DFT results

amorphous oxide with a metal composition of In:Ga:Zn = 2:3:1, O atom (bonded to 1 In and 2 Ga; 2.36 Å from the defect) at an O vacancy with one H 2.6 Å away (charge -1; as H on metal; the missing O was bonded to 3 In; the metals nearest to the vacant site are In at 1.5 Å, In at 2.0 Å, In at 2.3 Å, Ga at 3.1 Å and Zn at 3.2 Å) / DFT (r2SCAN) (remark: not checked against measurements; a learned potential made the glass; metals trap two of the electrons, and in HSE06 such forms are almost never as stable as charge +1; without the cell's charged background, about 0.2 eV higher per unit of positive charge; with the core hole its sign may differ) / O 1s XPS binding energy shift (initial-state approximation) referenced to the mean of all O sites in the defect-free film -0.48 eV / O 1s binding energy shift in the initial-state approximation, relative to the same atom without the defect -0.04 eV
amorphous indium gallium oxide with an atomic In:Ga ratio of 1:5, O atom (bonded to 3 Ga; 2.88 Å from the defect) at an O vacancy holding two H (charge +2; as one H on metal and a hydroxyl; the missing O was bonded to 3 Ga; nearest metals Ga at 1.8 Å, Ga at 2.1 Å, Ga at 2.1 Å, Ga at 3.1 Å and Ga at 3.6 Å) / DFT (r2SCAN) (remark: not checked against measurements; a learned potential made the glass; without the cell's charged background, about 0.2 eV higher per unit of positive charge; with the core hole its sign may differ) / O 1s XPS binding energy shift (initial-state approximation) referenced to the mean of all O sites in the defect-free film 0.55 eV / O 1s binding energy shift in the initial-state approximation, relative to the same atom without the defect 0.02 eV
amorphous oxide with a metal composition of In:Ga:Zn = 5:1:3, O atom (bonded to 2 Ga and 2 Zn; 3.05 Å from the defect) at an O vacancy (charge 0; the missing O was bonded to 3 In and 1 Zn; nearest metals Zn at 1.7 Å, In at 2.0 Å, In at 2.2 Å, In at 2.8 Å and Zn at 3.0 Å) / DFT (r2SCAN) (remark: not checked against measurements; a learned potential made the glass; it may ionize in a larger cell; with the core hole its sign may differ) / O 1s XPS binding energy shift (initial-state approximation) referenced to the mean of all O sites in the defect-free film 0.29 eV / O 1s binding energy shift in the initial-state approximation, relative to the same atom without the defect -0.11 eV
amorphous gallium zinc oxide with an atomic Ga:Zn ratio of 5:1, O atom (bonded to 2 Ga and 1 Zn; 3.93 Å from the defect) at interstitial H (charge +1; as a hydroxyl; nearest metals Ga at 2.5 Å, Ga at 2.6 Å, Ga at 2.6 Å, Ga at 2.7 Å and Ga at 3.3 Å) / DFT (r2SCAN) (remark: not checked against measurements; a learned potential made the glass; includes a lasting rearrangement of the glass; without the cell's charged background, about 0.2 eV higher per unit of positive charge; with the core hole its sign may differ) / O 1s XPS binding energy shift (initial-state approximation) referenced to the mean of all O sites in the defect-free film 0.15 eV / O 1s binding energy shift in the initial-state approximation, relative to the same atom without the defect -0.14 eV
amorphous In-Ga oxide (In:Ga = 3:1), O atom (bonded to 2 In and 1 Ga; to 3 In and 1 Ga without the defect; 3.94 Å from the defect) at interstitial H (charge -1; as H on metal; nearest metals In at 1.7 Å, In at 2.1 Å, In at 2.9 Å, Ga at 3.0 Å and In at 3.6 Å) / DFT (r2SCAN) (remark: not checked against measurements; a learned potential made the glass; usually not the lowest form at this charge; includes a lasting rearrangement of the glass; without the cell's charged background, about 0.2 eV higher per unit of positive charge; with the core hole its sign may differ) / O 1s XPS binding energy shift (initial-state approximation) referenced to the mean of all O sites in the defect-free film 0.06 eV / O 1s binding energy shift in the initial-state approximation, relative to the same atom without the defect 0.07 eV
amorphous In-Ga-Zn oxide (In:Ga:Zn = 3:2:1), O atom (bonded to 2 In and 1 Ga; 2.97 Å from the defect) at an O vacancy holding one H (charge -1; as H on metal; the missing O was bonded to 1 In, 1 Ga and 2 Zn; nearest metals Ga at 1.8 Å, Zn at 2.1 Å, In at 2.4 Å, Zn at 2.7 Å and Ga at 3.2 Å) / DFT (r2SCAN) (remark: not checked against measurements; a learned potential made the glass; it may ionize in a larger cell; metals trap two of the electrons, and in HSE06 such forms are almost never as stable as charge +1; without the cell's charged background, about 0.2 eV higher per unit of positive charge; with the core hole its sign may differ) / O 1s XPS binding energy shift (initial-state approximation) referenced to the mean of all O sites in the defect-free film -0.10 eV / O 1s binding energy shift in the initial-state approximation, relative to the same atom without the defect -0.18 eV
amorphous gallium zinc oxide with an atomic Ga:Zn ratio of 1:2, O atom (bonded to 2 Ga and 2 Zn; 3.90 Å from the defect) at an O vacancy holding one H (charge +1; as H on metal; the missing O was bonded to 1 Ga and 2 Zn; nearest metals Ga at 1.8 Å, Zn at 1.9 Å, Zn at 2.6 Å, Zn at 3.4 Å and Ga at 3.4 Å) / DFT (r2SCAN) (remark: not checked against measurements; a learned potential made the glass; without the cell's charged background, about 0.2 eV higher per unit of positive charge; with the core hole its sign may differ) / O 1s XPS binding energy shift (initial-state approximation) referenced to the mean of all O sites in the defect-free film 0.32 eV / O 1s binding energy shift in the initial-state approximation, relative to the same atom without the defect -0.02 eV
amorphous oxide with a metal composition of In:Ga:Zn = 1:1:2, O atom (bonded to 2 In, 1 Ga and 1 Zn; 2.94 Å from the defect) at an O vacancy (charge +2; the missing O was bonded to 1 Ga and 3 Zn; nearest metals Zn at 2.2 Å, Zn at 2.3 Å, Zn at 2.3 Å, Ga at 2.7 Å and Zn at 3.2 Å) / DFT (r2SCAN) (remark: not checked against measurements; a learned potential made the glass; without the cell's charged background, about 0.2 eV higher per unit of positive charge; with the core hole its sign may differ) / O 1s XPS binding energy shift (initial-state approximation) referenced to the mean of all O sites in the defect-free film 0.14 eV / O 1s binding energy shift in the initial-state approximation, relative to the same atom without the defect 0.08 eV
amorphous oxide with a metal composition of In:Ga:Zn = 1:4:1, O atom (bonded to 2 Ga and 1 Zn; 3.34 Å from the defect) at an O vacancy (charge 0; the missing O was bonded to 1 In, 1 Ga and 2 Zn; nearest metals Zn at 1.7 Å, In at 1.7 Å, Zn at 1.8 Å, Ga at 2.4 Å and Ga at 3.6 Å) / DFT (r2SCAN) (remark: not checked against measurements; a learned potential made the glass; with the core hole its sign may differ) / O 1s XPS binding energy shift (initial-state approximation) referenced to the mean of all O sites in the defect-free film 0.01 eV / O 1s binding energy shift in the initial-state approximation, relative to the same atom without the defect -0.09 eV
amorphous indium gallium oxide with an atomic In:Ga ratio of 2:1, O atom (bonded to 2 In and 1 Ga; 3.19 Å from the defect) at interstitial H (charge -1; as H on metal; nearest metals In at 1.9 Å, In at 1.9 Å, Ga at 2.6 Å, In at 3.2 Å and Ga at 3.3 Å) / DFT (r2SCAN) (remark: not checked against measurements; a learned potential made the glass; usually not the lowest form at this charge; includes a lasting rearrangement of the glass; without the cell's charged background, about 0.2 eV higher per unit of positive charge; with the core hole its sign may differ) / O 1s XPS binding energy shift (initial-state approximation) referenced to the mean of all O sites in the defect-free film -0.49 eV / O 1s binding energy shift in the initial-state approximation, relative to the same atom without the defect -0.09 eV
amorphous InGaZnO4, O atom (bonded to 2 In and 1 Ga; 3.69 Å from the defect) at an O vacancy with one H 4.2 Å away (charge -1; as H on metal; the missing O was bonded to 2 In, 1 Ga and 1 Zn; the metals nearest to the vacant site are In at 1.6 Å, In at 2.0 Å, Zn at 2.2 Å, Ga at 3.3 Å and Ga at 3.4 Å) / DFT (r2SCAN) (remark: not checked against measurements; a learned potential made the glass; metals trap two of the electrons, and in HSE06 such forms are almost never as stable as charge +1; without the cell's charged background, about 0.2 eV higher per unit of positive charge; with the core hole its sign may differ) / O 1s XPS binding energy shift (initial-state approximation) referenced to the mean of all O sites in the defect-free film -0.17 eV / O 1s binding energy shift in the initial-state approximation, relative to the same atom without the defect -0.24 eV
amorphous In-Zn oxide (In:Zn = 1:5), O atom (bonded to 1 In and 3 Zn; to 1 In and 4 Zn without the defect; 2.87 Å from the defect) at an O vacancy holding one H (charge +1; as H on metal; the missing O was bonded to 1 In and 3 Zn; nearest metals Zn at 2.0 Å, Zn at 2.2 Å, In at 2.6 Å, Zn at 2.7 Å and Zn at 3.2 Å) / DFT (r2SCAN) (remark: not checked against measurements; a learned potential made the glass; without the cell's charged background, about 0.2 eV higher per unit of positive charge; with the core hole its sign may differ) / O 1s XPS binding energy shift (initial-state approximation) referenced to the mean of all O sites in the defect-free film 0.24 eV / O 1s binding energy shift in the initial-state approximation, relative to the same atom without the defect -0.08 eV
amorphous indium zinc oxide with an atomic In:Zn ratio of 1:1, O atom (bonded to 4 In; to 3 In without the defect; 3.44 Å from the defect) at interstitial H (charge -1; as a hydroxyl; nearest metals Zn at 2.5 Å, In at 2.6 Å, In at 2.8 Å, Zn at 2.8 Å and In at 3.5 Å) / DFT (r2SCAN) (remark: not checked against measurements; a learned potential made the glass; it may ionize in a larger cell; metals trap two of the electrons, and in HSE06 such forms are almost never as stable as charge +1; includes a lasting rearrangement of the glass; without the cell's charged background, about 0.2 eV higher per unit of positive charge; with the core hole its sign may differ) / O 1s XPS binding energy shift (initial-state approximation) referenced to the mean of all O sites in the defect-free film 0.19 eV / O 1s binding energy shift in the initial-state approximation, relative to the same atom without the defect -0.01 eV
amorphous Ga-Zn oxide (Ga:Zn = 2:1), O atom (bonded to 3 Ga; 2.71 Å from the defect) at an O vacancy holding two H (charge 0; as two H on metals; the missing O was bonded to 2 Ga and 1 Zn; nearest metals Ga at 1.7 Å, Ga at 1.9 Å, Zn at 2.0 Å, Zn at 3.0 Å and Ga at 3.1 Å) / DFT (r2SCAN) (remark: not checked against measurements; a learned potential made the glass; with the core hole its sign may differ) / O 1s XPS binding energy shift (initial-state approximation) referenced to the mean of all O sites in the defect-free film 0.06 eV / O 1s binding energy shift in the initial-state approximation, relative to the same atom without the defect -0.03 eV
amorphous oxide with a metal composition of In:Ga:Zn = 1:1:4, O atom (of a hydroxyl; neighbours Zn at 2.01 Å (which has 4 O), Zn at 2.06 Å (3 O), Zn at 2.08 Å (5 O); H at 1.025 Å; 1.03 Å from the defect) at interstitial H (charge -1; as a hydroxyl; nearest metals Zn at 2.3 Å, Zn at 2.5 Å, Zn at 2.5 Å, Zn at 2.6 Å and Zn at 2.9 Å) / DFT (r2SCAN) (remark: not checked against measurements; a learned potential made the glass; metals trap two of the electrons, and in HSE06 such forms are almost never as stable as charge +1; includes a lasting rearrangement of the glass; without the cell's charged background, about 0.2 eV higher per unit of positive charge; with the core hole its sign may differ) / O 1s XPS binding energy shift (initial-state approximation) referenced to the mean of all O sites in the defect-free film 0.68 eV / O 1s binding energy shift in the initial-state approximation, relative to the same atom without the defect 0.61 eV
amorphous indium zinc oxide with an atomic In:Zn ratio of 1:2, O atom (bonded to 3 In; 3.61 Å from the defect) at an O vacancy holding one H (charge +1; as H on metal; the missing O was bonded to 2 In and 2 Zn; nearest metals Zn at 2.0 Å, In at 2.1 Å, Zn at 2.1 Å, In at 2.5 Å and Zn at 2.9 Å) / DFT (r2SCAN) (remark: not checked against measurements; a learned potential made the glass; without the cell's charged background, about 0.2 eV higher per unit of positive charge; with the core hole its sign may differ) / O 1s XPS binding energy shift (initial-state approximation) referenced to the mean of all O sites in the defect-free film -0.47 eV / O 1s binding energy shift in the initial-state approximation, relative to the same atom without the defect 0.01 eV
Ga₂O₃ in the amorphous phase, O atom (of a hydroxyl; neighbours Ga at 1.88 Å (which has 4 O), Ga at 1.94 Å (5 O); H at 0.976 Å; 0.98 Å from the defect) at interstitial H (charge +1; as a hydroxyl; nearest metals Ga at 2.4 Å, Ga at 2.5 Å, Ga at 3.0 Å, Ga at 3.1 Å and Ga at 3.2 Å) / DFT (r2SCAN) (remark: not checked against measurements; a learned potential made the glass; without the cell's charged background, about 0.2 eV higher per unit of positive charge; with the core hole its sign may differ) / O 1s XPS binding energy shift (initial-state approximation) referenced to the mean of all O sites in the defect-free film 1.26 eV / O 1s binding energy shift in the initial-state approximation, relative to the same atom without the defect 2.01 eV
amorphous gallium zinc oxide with an atomic Ga:Zn ratio of 1:5, O atom (bonded to 4 Zn; 3.12 Å from the defect) at interstitial H (charge -1; as a hydroxyl; nearest metals Zn at 2.5 Å, Zn at 2.6 Å, Zn at 2.7 Å, Zn at 2.8 Å and Zn at 2.9 Å) / DFT (r2SCAN) (remark: not checked against measurements; a learned potential made the glass; metals trap two of the electrons, and in HSE06 such forms are almost never as stable as charge +1; includes a lasting rearrangement of the glass; without the cell's charged background, about 0.2 eV higher per unit of positive charge; with the core hole its sign may differ) / O 1s XPS binding energy shift (initial-state approximation) referenced to the mean of all O sites in the defect-free film -0.31 eV / O 1s binding energy shift in the initial-state approximation, relative to the same atom without the defect -0.02 eV
amorphous oxide with a metal composition of In:Ga:Zn = 2:1:2, O atom (bonded to 1 In and 3 Zn; 3.57 Å from the defect) at interstitial H (charge -1; as H on metal; nearest metals Zn at 1.6 Å, Ga at 2.9 Å, In at 3.0 Å, Zn at 3.0 Å and In at 3.5 Å) / DFT (r2SCAN) (remark: not checked against measurements; a learned potential made the glass; usually not the lowest form at this charge; without the cell's charged background, about 0.2 eV higher per unit of positive charge; with the core hole its sign may differ) / O 1s XPS binding energy shift (initial-state approximation) referenced to the mean of all O sites in the defect-free film -0.02 eV / O 1s binding energy shift in the initial-state approximation, relative to the same atom without the defect 0.13 eV
amorphous gallium zinc oxide with an atomic Ga:Zn ratio of 1:1, O atom (bonded to 2 Ga and 1 Zn; 3.38 Å from the defect) at an O vacancy holding one H (charge -1; as H on metal; the missing O was bonded to 1 Ga and 2 Zn; nearest metals Zn at 1.5 Å, Zn at 2.1 Å, Ga at 2.7 Å, Ga at 2.9 Å and Ga at 3.4 Å) / DFT (r2SCAN) (remark: not checked against measurements; a learned potential made the glass; metals trap two of the electrons; without the cell's charged background, about 0.2 eV higher per unit of positive charge; with the core hole its sign may differ) / O 1s XPS binding energy shift (initial-state approximation) referenced to the mean of all O sites in the defect-free film 0.07 eV / O 1s binding energy shift in the initial-state approximation, relative to the same atom without the defect 0.00 eV
amorphous oxide with a metal composition of In:Ga:Zn = 4:1:1, O atom (bonded to 4 In; to 3 In without the defect; 3.92 Å from the defect) at an O vacancy holding one H (charge +1; as H on metal; the missing O was bonded to 3 In; nearest metals In at 2.1 Å, In at 2.2 Å, In at 2.9 Å, In at 3.7 Å and In at 3.7 Å) / DFT (r2SCAN) (remark: not checked against measurements; a learned potential made the glass; without the cell's charged background, about 0.2 eV higher per unit of positive charge; with the core hole its sign may differ) / O 1s XPS binding energy shift (initial-state approximation) referenced to the mean of all O sites in the defect-free film 0.01 eV / O 1s binding energy shift in the initial-state approximation, relative to the same atom without the defect 0.28 eV
amorphous oxide with a metal composition of In:Ga:Zn = 10:1:1, O atom (bonded to 2 In and 1 Ga; 2.66 Å from the defect) at an O vacancy (charge +2; the missing O was bonded to 2 In and 1 Ga; nearest metals Ga at 2.1 Å, In at 2.4 Å, In at 2.4 Å, Zn at 2.9 Å and In at 3.5 Å) / DFT (r2SCAN) (remark: not checked against measurements; a learned potential made the glass; without the cell's charged background, about 0.2 eV higher per unit of positive charge; with the core hole its sign may differ) / O 1s XPS binding energy shift (initial-state approximation) referenced to the mean of all O sites in the defect-free film -0.04 eV / O 1s binding energy shift in the initial-state approximation, relative to the same atom without the defect 0.18 eV
amorphous oxide with a metal composition of In:Ga:Zn = 2:1:3, O atom (bonded to 2 In, 1 Ga and 1 Zn; 2.73 Å from the defect) at an O vacancy holding one H (charge +1; as H on metal; the missing O was bonded to 4 In; nearest metals In at 2.1 Å, In at 2.2 Å, In at 2.4 Å, In at 2.7 Å and Zn at 3.0 Å) / DFT (r2SCAN) (remark: not checked against measurements; a learned potential made the glass; without the cell's charged background, about 0.2 eV higher per unit of positive charge; with the core hole its sign may differ) / O 1s XPS binding energy shift (initial-state approximation) referenced to the mean of all O sites in the defect-free film -0.09 eV / O 1s binding energy shift in the initial-state approximation, relative to the same atom without the defect 0.04 eV
amorphous oxide with a metal composition of In:Ga:Zn = 1:3:6, O atom (bonded to 1 In and 3 Zn; 3.93 Å from the defect) at an O vacancy holding two H (charge 0; as two H on metals; the missing O was bonded to 2 Ga and 1 Zn; nearest metals Ga at 1.8 Å, Ga at 1.9 Å, Zn at 2.5 Å, Ga at 2.6 Å and Zn at 3.2 Å) / DFT (r2SCAN) (remark: not checked against measurements; a learned potential made the glass; with the core hole its sign may differ) / O 1s XPS binding energy shift (initial-state approximation) referenced to the mean of all O sites in the defect-free film -0.31 eV / O 1s binding energy shift in the initial-state approximation, relative to the same atom without the defect -0.02 eV